With r2SCAN meta-GGA, we obtain for Mg3Cd2BeS3Te3 [Cm] an absorption edge at α = 10 μm⁻¹ of 3.575 eV, a R(589 nm) of 19.34 %, a n(589 nm) of 2.570, an extinction coefficient k at 589 nm of 0.019, a n(193 nm) of 2.171 and an extinction coefficient k at 193 nm of 1.970. Calculations on BSe [R-3m] with mTASK yield an absorption edge at α = 10 μm⁻¹ of 4.471 eV, a R(589 nm) of 19.04 %, a n(589 nm) of 2.548, an extinction coefficient k at 589 nm of 0.000, a n(193 nm) of 3.625 and an extinction coefficient k at 193 nm of 1.208. Calculations on orthorhombic AuS₂SeThTl [Cmcm, orthorhombic] with PBE0 yield an absorption edge at α = 10 μm⁻¹ of 3.595 eV, a R(589 nm) of 24.42 %, a n(589 nm) of 2.954, an extinction coefficient k at 589 nm of 0.000, a n(193 nm) of 2.363 and an extinction coefficient k at 193 nm of 2.171. Calculations on orthorhombic GaLiSSe [I2₁2₁2₁, orthorhombic] with MGGAC yield an absorption edge at α = 10 μm⁻¹ of 4.444 eV, a R(589 nm) of 14.67 %, a n(589 nm) of 2.241, an extinction coefficient k at 589 nm of 0.000, a n(193 nm) of 2.643 and an extinction coefficient k at 193 nm of 1.376. Calculations on AlBiTaNbO8 [P2] with HSE06 hybrid DFT yield an absorption edge at α = 10 μm⁻¹ of 4.095 eV, a R(589 nm) of 15.78 %, a n(589 nm) of 2.318, an extinction coefficient k at 589 nm of 0.000, a n(193 nm) of 2.492 and an extinction coefficient k at 193 nm of 1.118. With HSE06 hybrid DFT, we obtain for orthorhombic Mg₂Pb₃S₂Se₃ [Imm2, orthorhombic] an absorption edge at α = 10 μm⁻¹ of 2.372 eV, a R(589 nm) of 35.81 %, a n(589 nm) of 3.971, an extinction coefficient k at 589 nm of 0.190, a n(193 nm) of 1.492 and an extinction coefficient k at 193 nm of 1.763. Calculations on tetragonal Ag₄AuCuTe₈V₂ [I4̄m2, tetragonal] with HSE06 hybrid DFT yield an absorption edge at α = 10 μm⁻¹ of 2.021 eV, a R(589 nm) of 40.42 %, a n(589 nm) of 4.292, an extinction coefficient k at 589 nm of 0.901, a n(193 nm) of 2.111 and an extinction coefficient k at 193 nm of 1.313. Calculations on ZnCuMo2O8 [P-1] with r2SCAN meta-GGA yield an absorption edge at α = 10 μm⁻¹ of 2.884 eV, a R(589 nm) of 23.07 %, a n(589 nm) of 2.838, an extinction coefficient k at 589 nm of 0.161, a n(193 nm) of 1.973 and an extinction coefficient k at 193 nm of 0.950. Calculations on monoclinic ordered InAl₀.₅Ga₀.₅O₃ [Cm, monoclinic] with rev-vdW-DF2 yield an absorption edge at α = 10 μm⁻¹ of 3.374 eV, a R(589 nm) of 13.72 %, a n(589 nm) of 2.174, an extinction coefficient k at 589 nm of 0.065, a n(193 nm) of 2.063 and an extinction coefficient k at 193 nm of 0.679. With DFT (PBEsol), we obtain for Sn2Ge3STe4 [Cm] an absorption edge at α = 10 μm⁻¹ of 0.765 eV, a R(589 nm) of 69.14 %, a n(589 nm) of 3.646, an extinction coefficient k at 589 nm of 5.066, a n(193 nm) of 1.193 and an extinction coefficient k at 193 nm of 2.046. Calculations on rhombohedral HS₂V [R3m, rhombohedral] with HSE12 yield an absorption edge at α = 10 μm⁻¹ of 3.016 eV, a R(589 nm) of 33.78 %, a n(589 nm) of 3.775, an extinction coefficient k at 589 nm of 0.000, a n(193 nm) of 2.053 and an extinction coefficient k at 193 nm of 2.345. With r2SCAN meta-GGA, we obtain for polar orthorhombic HfO₂ [Pca2₁, orthorhombic] an absorption edge at α = 10 μm⁻¹ of 5.592 eV, a R(589 nm) of 13.88 %, a n(589 nm) of 2.187, an extinction coefficient k at 589 nm of 0.000, a n(193 nm) of 2.733 and an extinction coefficient k at 193 nm of 0.698. When HfO2 (phase not stated) is measured, the refractive index is 1.95 (infrared). Calculations on TlLaInCuCl6 [R3] with DD-RSH-CAM yield an absorption edge at α = 10 μm⁻¹ of 4.410 eV, a R(589 nm) of 11.64 %, a n(589 nm) of 2.036, an extinction coefficient k at 589 nm of 0.000, a n(193 nm) of 2.194 and an extinction coefficient k at 193 nm of 0.525. With HSEsol, we obtain for tetragonal C₄CoN₆ [P4₂/mnm, tetragonal] an absorption edge at α = 10 μm⁻¹ of 5.115 eV, a R(589 nm) of 7.348 %, a n(589 nm) of 1.744, an extinction coefficient k at 589 nm of 0.000, a n(193 nm) of 1.907 and an extinction coefficient k at 193 nm of 0.016. Calculations on Ca2Pb4Te3Se3 [Pmmm] with LAK yield an absorption edge at α = 10 μm⁻¹ of 2.175 eV, a R(589 nm) of 41.12 %, a n(589 nm) of 4.552, an extinction coefficient k at 589 nm of 0.319, a n(193 nm) of 0.835 and an extinction coefficient k at 193 nm of 1.750. With SCAN, we obtain for rocksalt BrK [Fm3̄m, cubic] an absorption edge at α = 10 μm⁻¹ of 5.964 eV, a R(589 nm) of 6.085 %, a n(589 nm) of 1.655, an extinction coefficient k at 589 nm of 0.000, a n(193 nm) of 2.135 and an extinction coefficient k at 193 nm of 0.209. As measured, it has a refractive index of 1.54 (infrared window material). With r2SCAN meta-GGA, we obtain for monoclinic Cd₂Hg₂S₃Se₃Zn₂ [Cm, monoclinic] an absorption edge at α = 10 μm⁻¹ of 2.438 eV, a R(589 nm) of 22.92 %, a n(589 nm) of 2.797, an extinction coefficient k at 589 nm of 0.314, a n(193 nm) of 1.966 and an extinction coefficient k at 193 nm of 1.946. With HSE06+D3, we obtain for monoclinic ordered Hf₀.₅Zr₀.₅S₂ [C2/c, monoclinic] an absorption edge at α = 10 μm⁻¹ of 2.756 eV, a R(589 nm) of 25.46 %, a n(589 nm) of 3.037, an extinction coefficient k at 589 nm of 0.000, a n(193 nm) of 2.766 and an extinction coefficient k at 193 nm of 1.654. With DFT (PBEsol), we obtain for triclinic ordered ZnAs₁.₇₅P₀.₂₅ [P1, triclinic] an absorption edge at α = 10 μm⁻¹ of 1.618 eV, a R(589 nm) of 42.94 %, a n(589 nm) of 4.407, an extinction coefficient k at 589 nm of 1.288, a n(193 nm) of 1.345 and an extinction coefficient k at 193 nm of 2.570. With mBJ, we obtain for orthorhombic O₄ScTa [Pnc2, orthorhombic] an absorption edge at α = 10 μm⁻¹ of 5.330 eV, a R(589 nm) of 12.37 %, a n(589 nm) of 2.085, an extinction coefficient k at 589 nm of 0.000, a n(193 nm) of 2.888 and an extinction coefficient k at 193 nm of 1.107. With DD-PBE0, we obtain for trigonal Al₃Ge₂NbO₁₄Sr₃ [P321, trigonal] an absorption edge at α = 10 μm⁻¹ of 6.724 eV, a R(589 nm) of 7.053 %, a n(589 nm) of 1.723, an extinction coefficient k at 589 nm of 0.000, a n(193 nm) of 2.061 and an extinction coefficient k at 193 nm of 0.000. With r2SCAN meta-GGA, we obtain for a neutral Ga-on-Al antisite (site 2 of 3) in GaAl5As6 [P-4m2] (48-atom cell) an absorption edge at α = 10 μm⁻¹ of 2.965 eV, a R(589 nm) of 29.32 %, a n(589 nm) of 3.362, an extinction coefficient k at 589 nm of 0.023, a n(193 nm) of 1.315 and an extinction coefficient k at 193 nm of 2.746. Calculations on rhombohedral F₃O₃Tl₃W [R3, rhombohedral] with HSE06 hybrid DFT (remark: doubtful: it relaxed to a cell whose proportions differ from the given one's by over 8%) yield an absorption edge at α = 10 μm⁻¹ of 4.924 eV, a R(589 nm) of 10.31 %, a n(589 nm) of 1.946, an extinction coefficient k at 589 nm of 0.000, a n(193 nm) of 2.299 and an extinction coefficient k at 193 nm of 1.076. With MGGAC, we obtain for Ru2OsP12 [P1] an absorption edge at α = 10 μm⁻¹ of 2.419 eV, a R(589 nm) of 38.11 %, a n(589 nm) of 4.224, an extinction coefficient k at 589 nm of 0.102, a n(193 nm) of 2.490 and an extinction coefficient k at 193 nm of 2.898. With HSE06 hybrid DFT, we obtain for Mg2Cd3SSe4 [Cm] an absorption edge at α = 10 μm⁻¹ of 3.470 eV, a R(589 nm) of 17.83 %, a n(589 nm) of 2.461, an extinction coefficient k at 589 nm of 0.014, a n(193 nm) of 2.354 and an extinction coefficient k at 193 nm of 1.659. Calculations on monoclinic Ca₂O₂Sb₂Se₃ [C2/m, monoclinic] with HSE06 hybrid DFT yield an absorption edge at α = 10 μm⁻¹ of 1.670 eV, a R(589 nm) of 43.71 %, a n(589 nm) of 4.347, an extinction coefficient k at 589 nm of 1.515, a n(193 nm) of 1.855 and an extinction coefficient k at 193 nm of 1.537. With r2SCAN+D3(BJ), we obtain for Sn2BiSbSe6 [R3] an absorption edge at α = 10 μm⁻¹ of 1.400 eV, a R(589 nm) of 41.50 %, a n(589 nm) of 4.253, an extinction coefficient k at 589 nm of 1.218, a n(193 nm) of 1.421 and an extinction coefficient k at 193 nm of 1.774. With r2SCAN meta-GGA, we obtain for orthorhombic Ca₂MgTe₃ [Immm, orthorhombic] an absorption edge at α = 10 μm⁻¹ of 3.269 eV, a R(589 nm) of 22.89 %, a n(589 nm) of 2.834, an extinction coefficient k at 589 nm of 0.000, a n(193 nm) of 1.554 and an extinction coefficient k at 193 nm of 2.378.